DFT results

[DFT (r2SCAN)] orthorhombic RuScB4 [Pbam]: average Bader charge of Sc = 1.72 e, average Bader charge of Ru = 0.01 e, average Bader charge of B = -0.43 e
[DFT (r2SCAN)] Ag2TaSbO6 [Fm-3m]: average Bader charge of Ag = 0.72 e, average Bader charge of Ta = 3.08 e, average Bader charge of Sb = 3.20 e, average Bader charge of O = -1.29 e
[DFT (r2SCAN)] monoclinic Ga2La8Ge [C2/m]: average Bader charge of La = 0.69 e, average Bader charge of Ga = -1.79 e, average Bader charge of Ge = -1.95 e
[r²SCAN+rVV10] orthorhombic CuLaCaTe2Se [Cmcm]: average Bader charge of Ca = 1.51 e, average Bader charge of La = 1.72 e, average Bader charge of Cu = 0.18 e, average Bader charge of Te = -1.10 e, average Bader charge of Se = -1.22 e
[DFT (r2SCAN)] tetragonal RhMoNb2 [P4/mmm]: average Bader charge of Nb = 0.92 e, average Bader charge of Mo = -0.49 e, average Bader charge of Rh = -1.36 e
[DFT (r2SCAN)] monoclinic TcBa2LiN4 [P2_1/m]: average Bader charge of Li = 0.88 e, average Bader charge of Ba = 1.46 e, average Bader charge of Tc = 1.90 e, average Bader charge of N = -1.42 e
[DFT (r2SCAN)] cubic Pd12Y4Si [Im-3m]: average Bader charge of Y = 1.78 e, average Bader charge of Pd = -0.69 e, average Bader charge of Si = 1.18 e
[DFT (r2SCAN)] orthorhombic HgKRb2F5 [Immm]: average Bader charge of Rb = 0.89 e, average Bader charge of K = 0.92 e, average Bader charge of Hg = 1.27 e, average Bader charge of F = -0.80 e
[DFT (r2SCAN)] orthorhombic In3ScF6 [Fmmm]: average Bader charge of Sc = 2.23 e, average Bader charge of In = 0.92 e, average Bader charge of F = -0.83 e
[DFT (r2SCAN)] monoclinic In2K4Si8O21 [P2_1/c]: average Bader charge of K = 0.89 e, average Bader charge of In = 2.05 e, average Bader charge of Si = 3.33 e, average Bader charge of O = -1.63 e
[r²SCAN+rVV10] triclinic (C12H14N2)Cl2 [P-1]: average Bader charge of C = 0.17 e, average Bader charge of H = 0.16 e, average Bader charge of N = -1.37 e, average Bader charge of Cl = -0.77 e
[DFT (r2SCAN)] trigonal SnAlPd4Y2 [P-3m1]: average Bader charge of Y = 1.78 e, average Bader charge of Pd = -1.26 e, average Bader charge of Al = 1.28 e, average Bader charge of Sn = 0.18 e
[DFT (r2SCAN)] Ti2Rh4Zn3 [P-3m1]: average Bader charge of Ti = 1.51 e, average Bader charge of Rh = -0.90 e, average Bader charge of Zn = 0.20 e
[r²SCAN+rVV10] orthorhombic InLa2Te [Pmmm]: average Bader charge of La = 1.41 e, average Bader charge of In = -1.40 e, average Bader charge of Te = -1.41 e
[DFT (r2SCAN)] orthorhombic Cu3MgY3 [Cmcm]: average Bader charge of Y = 1.46 e, average Bader charge of Mg = 1.06 e, average Bader charge of Cu = -1.81 e
[DFT (r2SCAN)] orthorhombic Ga5Zn2La [Immm]: average Bader charge of La = 1.47 e, average Bader charge of Zn = -0.12 e, average Bader charge of Ga = -0.25 e
[DFT (r2SCAN)] rhombohedral Al2GaPd4Y [R-3m]: average Bader charge of Y = 1.80 e, average Bader charge of Pd = -1.42 e, average Bader charge of Ga = 0.60 e, average Bader charge of Al = 1.64 e
[DFT (r2SCAN)] tetragonal Ni4Co2Sc [I4/mmm]: average Bader charge of Sc = 1.61 e, average Bader charge of Co = 0.03 e, average Bader charge of Ni = -0.42 e
[DFT (r2SCAN)] trigonal Ga2Zn2MgBa [P-3m1]: average Bader charge of Ba = 1.17 e, average Bader charge of Mg = 1.57 e, average Bader charge of Zn = -0.58 e, average Bader charge of Ga = -0.79 e
[DFT (r2SCAN)] rhombohedral FeCoN2 [R3m]: average Bader charge of Co = 1.15 e, average Bader charge of Fe = 1.36 e, average Bader charge of N = -1.25 e
[r²SCAN+U] Cu2MnO5 [C2/m]: average Bader charge of Cu = 1.27 e, average Bader charge of Mn = 2.04 e, average Bader charge of O = -0.92 e
[DFT (r2SCAN)] TlGaSi3O8 [P-1]: average Bader charge of Tl = 0.85 e, average Bader charge of Ga = 2.03 e, average Bader charge of Si = 3.35 e, average Bader charge of O = -1.62 e
[DFT (r2SCAN)] rhombohedral Al8TaHf3 [R3m]: average Bader charge of Hf = 0.93 e, average Bader charge of Ta = -0.08 e, average Bader charge of Al = -0.34 e
[DFT (r2SCAN)] rhombohedral Cu2S3O12 [R-3]: average Bader charge of Cu = 1.59 e, average Bader charge of S = 4.10 e, average Bader charge of O = -1.29 e